First-principles data

r2SCAN meta-GGA predicts that tetragonal MgLaCuGa2 [No. 119] has a density of states within about 0.4 eV of the Fermi energy of 0.464 states/eV per atom.
HSE06+D3(BJ) gives a Br-for-S substitution in tetragonal YCu2Sb2S2O4 [No. 139] (site fraction 1/8) a density of states within about 0.4 eV of the Fermi energy of 0.169 states/eV per atom.
TM predicts that a Cd-for-Ta substitution (site 2 of 2) in 6R-TaS2 [No. 160] (site fraction 1/8) has a density of states within about 0.4 eV of the Fermi energy of 0.451 states/eV per atom.
HSE03 gives hexagonal NbAu2 [No. 191] a density of states within about 0.4 eV of the Fermi energy of 0.277 states/eV per atom.
HSE06 hybrid DFT gives neutral Y on the Mg site (site 2 of 2) in tetragonal CaMg6Y [No. 123] (32 atoms per supercell) a density of states within about 0.4 eV of the Fermi energy of 0.561 states/eV per atom.
r2SCAN+SOC predicts that neutral Al on the Pd site (site 3 of 4) in tetragonal Zr2Pd9Al [No. 123] (24 atoms per supercell) has a density of states within about 0.4 eV of the Fermi energy of 0.428 states/eV per atom.
mBEEF predicts that hexagonal Hf3Pd2Al3 [No. 189] has a density of states within about 0.4 eV of the Fermi energy of 0.545 states/eV per atom.
DFT (PBEsol) gives a neutral Ge vacancy (site 2 of 5) in monoclinic Ge5Si2C [No. 8] (32 atoms per supercell) a density of states within about 0.4 eV of the Fermi energy of 0.193 states/eV per atom.
HSE06 hybrid DFT predicts that neutral Sc on the Rh site in trigonal Sc3Rh2PdGa3 [No. 157] (27 atoms per supercell) has a density of states within about 0.4 eV of the Fermi energy of 0.480 states/eV per atom.
DFT (PBEsol) predicts that neutral Cr on the Ir site (site 1 of 2) in hexagonal TiCrIr6 [No. 187] (24 atoms per supercell) has a density of states within about 0.4 eV of the Fermi energy of 0.695 states/eV per atom, a spin polarisation near the Fermi level of -3.93 %, a net spin magnetisation per cell of 1.739 μ_B and a largest atomic spin magnetic moment of 1.747 μ_B.
vdW-DF-cx predicts that monoclinic Ba2MoW5Se6 [No. 6] (remark: doubtful) has a density of states within about 0.4 eV of the Fermi energy of 0.390 states/eV per atom.
DFT (PBEsol) predicts that a Co-for-Fe substitution in tetragonal SrAcFeO4 [No. 107] (site fraction 1/5) has a density of states within about 0.4 eV of the Fermi energy of 0.318 states/eV per atom, a spin polarisation near the Fermi level of -36.71 %, a net spin magnetisation per cell of 15.52 μ_B and a largest atomic spin magnetic moment of 2.925 μ_B.
DFT (PBEsol) predicts that a W-for-Nb substitution in hexagonal Zr3NbC2N2 [No. 187] (site fraction 1/4) has a density of states within about 0.4 eV of the Fermi energy of 0.307 states/eV per atom.
DFT-LDA predicts that a Sb-for-As substitution in monoclinic Sc4GeAsTe2 [No. 10] (site fraction 1/4) has a density of states within about 0.4 eV of the Fermi energy of 0.366 states/eV per atom.
HSE06 hybrid DFT predicts that a neutral La vacancy in rhombohedral LaRhPd2Al4 [No. 166] (32 atoms per supercell) has a density of states within about 0.4 eV of the Fermi energy of 0.359 states/eV per atom.
r2SCAN meta-GGA predicts that a Cd-for-Mg substitution in hexagonal MgZnAl [No. 189] (doped with 16.7% cadmium) has a density of states within about 0.4 eV of the Fermi energy of 0.312 states/eV per atom.
optB86b-vdW gives a sheet of NbMoSe4 a density of states within about 0.4 eV of the Fermi energy of 0.573 states/eV per atom.
DFT (PBEsol) predicts that a neutral Au vacancy (site 2 of 2) in monoclinic Sr2Au6AgZn [No. 12] (30 atoms per supercell) has a density of states within about 0.4 eV of the Fermi energy of 0.370 states/eV per atom.
r2SCAN meta-GGA gives Ir substituting for Co (site 1 of 3) in Co3Cu2Al2 [R3m] (8.33% Ir) a density of states within about 0.4 eV of the Fermi energy of 0.600 states/eV per atom, a spin polarisation near the Fermi level of -44.54 %, a net spin magnetisation per cell of 19.86 μ_B and a largest atomic spin magnetic moment of 2.008 μ_B.
DFT-LDA predicts that Hf2TaNbGe2 [Immm] has a density of states within about 0.4 eV of the Fermi energy of 0.490 states/eV per atom.
LAK predicts that orthorhombic SrCaPt2SiGe5 [No. 38] has a density of states within about 0.4 eV of the Fermi energy of 0.302 states/eV per atom.
r2SCAN+rVV10 gives tetragonal Nb4NiP [No. 124] a density of states within about 0.4 eV of the Fermi energy of 0.781 states/eV per atom.
DFT (PBEsol) predicts that a Sn-for-Si substitution in D03 Fe3Si (site fraction 1/8) has a density of states within about 0.4 eV of the Fermi energy of 0.898 states/eV per atom, a spin polarisation near the Fermi level of 11.31 % and a largest atomic spin magnetic moment of 2.556 μ_B.
BEEF-vdW gives a neutral Pt vacancy (site 5 of 5) in tetragonal TiFePt14 [No. 123] (32 atoms per supercell) a density of states within about 0.4 eV of the Fermi energy of 1.041 states/eV per atom, a spin polarisation near the Fermi level of -4.03 %, a net spin magnetisation per cell of 9.078 μ_B and a largest atomic spin magnetic moment of 3.240 μ_B.
HISS predicts that a neutral La vacancy (next to 1 As, 2 Bi and 3 Se) in monoclinic La4BiAsSe2 [No. 10] (32 atoms per supercell) has a density of states within about 0.4 eV of the Fermi energy of 0.273 states/eV per atom.
r2SCAN meta-GGA gives Se substituting for S in rock-salt ScS [Fm-3m] (1 in 16) a density of states within about 0.4 eV of the Fermi energy of 0.541 states/eV per atom.
DFT (PBEsol) predicts that trigonal Ag2Cu [No. 164] has a density of states within about 0.4 eV of the Fermi energy of 0.281 states/eV per atom.
DFT (PBEsol) predicts that an Y-for-Ba substitution (site 2 of 2) in trigonal Ba3Hf2BiO9 [No. 147] (site fraction 1/9) (remark: doubtful: the average over energy may be far from the value at the Fermi level itself, and can even change the other way) has a density of states within about 0.4 eV of the Fermi energy of 0.177 states/eV per atom.
HSE06 hybrid DFT gives a Sn-for-In substitution (site 2 of 2) in triclinic Pt4Pd5In4 [No. 2] (site fraction 1/8) a density of states within about 0.4 eV of the Fermi energy of 0.339 states/eV per atom.
r2SCAN meta-GGA predicts that a F-for-O substitution (3-fold site) in rhombohedral Ni5O8 [No. 166] (site fraction 1/16) has a density of states within about 0.4 eV of the Fermi energy of 0.367 states/eV per atom, a spin polarisation near the Fermi level of 45.84 %, a net spin magnetisation per cell of 8.948 μ_B and a largest atomic spin magnetic moment of 1.637 μ_B.
r2SCAN meta-GGA predicts that a neutral Mo vacancy (site 1 of 2) in monoclinic NbWMo2C2 [No. 4] (24 atoms per supercell) has a density of states within about 0.4 eV of the Fermi energy of 0.462 states/eV per atom.
DFT (PBEsol) gives a Ga-for-Co substitution (site 1 of 3) in triclinic Ru2RhCo3Al6 [No. 1] (site fraction 1/9) a density of states within about 0.4 eV of the Fermi energy of 0.330 states/eV per atom, a net spin magnetisation per cell of 0.006 μ_B, a largest atomic spin magnetic moment of 0.093 μ_B and a spin polarisation near the Fermi level of -0.03 %.